First-principles data

PBE predicts that an isolated sheet of TaO2 has a density of states within about 0.2 eV of the Fermi energy of 0.905 states/eV per atom. LDA gives orthorhombic NbW2RuO8 [Cmmm, No. 65] (remark: doubtful) a density of states within about 0.4 eV of the Fermi energy of 0.328 states/eV per atom.